Computed values

Crystal  Symmetry  System  Functional  Result
ordered W0.5Mo0.5Te2  No. 187  +1.5% equibiaxial strain in (0001)  optB88-vdW  hole effective mass mh* harmonically averaged over directions 1.179 mₑ; E_strained − E_unstrained 5.415 meV per atom; average in-plane normal stress (+ tensile, − compressive) 2.079 GPa
K2TaAsO6  No. 225  -  PBE  formation energy per atom -1.93 eV atom⁻¹